1. orthorhombic Hf2CdCaO6 [Pmn2_1]: DD-r²SCANH with spin-orbit coupling computed energy band gap 5.88 eV
2. cubic NbN [Fm-3m]: DFT (r2SCAN) net magnetization 0.00 Bohr magnetons per atom
3. hexagonal VAlO4 [P6_422], without spin polarization: DFT (r2SCAN) heat of formation -2.84 eV per atom
4. tetragonal CrMnN2 [I-42d]: r²SCAN+rVV10 net magnetization 0.00 Bohr magnetons per atom
5. tetragonal AlKSiS4 [I-4]: DFT-PBE mean atomic volume 25.8 Å3/atom
6. tetragonal Sr2RbCl5 [I4/mcm]: r²SCAN+rVV10 heat of formation -2.76 eV per atom
7. rhombohedral CoI2 [R-3m]: r²SCAN+rVV10 largest local moment 2.50 Bohr magnetons, volume magnetization μ0M 0.00 T
8. orthorhombic ZrYTlS6 [Imm2]: r²SCAN+rVV10 calculated density 4.62 g/cm3, energy relative to competing phases 22 meV/atom, E_coh 4.85 eV per atom
9. hexagonal MgBa3N [P6_3/mmc]: r²SCAN+rVV10 calculated density 3.89 g/cm3, E_coh 3.07 eV per atom, density of states at the Fermi energy 0.67 per eV per atom
10. hexagonal FeMnP [P6_3mc]: DFT (r2SCAN) heat of formation -0.31 eV per atom
11. rhombohedral MoW8Nb [R3m]: DFT (r2SCAN) mean atomic volume 16.1 Å3/atom
12. trigonal Os3ReB2 [P3m1]: DFT (r2SCAN) heat of formation -0.20 eV per atom
13. trigonal Al2UC2 [P-3m1]: DFT (r2SCAN) largest local moment 1.82 Bohr magnetons, volume magnetization μ0M 0.00 T, abs(P(EF)) 0.0 %, min(E_non-FM) − EFM -4 meV per magnetic atom
14. monoclinic CuOHF [P2_1]: constrained RPA (on PBEsol's bands without spin) U_cRPA (frontier d bands) 3.7 eV, cRPA Hund's coupling J for the frontier d bands 0.41 eV, correlation strength U/W of the frontier d bands from constrained RPA 1.74, ratio of the intersite electron-transfer energy cost to the hopping-induced orbital broadening 2.31
15. rhombohedral LaCsTe2 [R-3m]: DD-r²SCANH with spin-orbit coupling computed energy band gap 2.47 eV
16. Na3As-type Li3P: LAK calculated density 1.48 g/cm3, energy relative to competing phases -126 meV/atom; vs observed: density 1.43 g/cm³ (hexagonal)
17. triclinic P4TeS4 [P1]: r²SCAN+D4 net magnetization 0.00 Bohr magnetons per atom
18. monoclinic Ni2NaO4 [P2/m]: DFT (r2SCAN) computed smallest valence-to-conduction band separation at the same k-point 0.44 eV
19. monoclinic Fe2Se3 [C2/m]: DFT (r2SCAN) min(E_non-FM) − EFM -355 meV per magnetic atom
20. monoclinic HfRb2OF4 [C2/m]: DD-r²SCANH with spin-orbit coupling computed energy band gap 9.43 eV
21. B2 OsSi: r²SCAN+rVV10 shear modulus 147 GPa, Young's modulus 383 GPa
22. cubic CoFeCrSi [F-43m]: DFT (r2SCAN) shear modulus 95 GPa, Young's modulus 252 GPa
23. K2LiCuS2 [P-4m2]: DFT (r2SCAN) mean atomic volume 20.7 Å3/atom
24. hexagonal MoNbC2 [P6_3/mmc]: DFT-PBE calculated density 8.20 g/cm3, energy relative to competing phases 111 meV/atom, E_coh 7.49 eV per atom, density of states at the Fermi energy 0.57 per eV per atom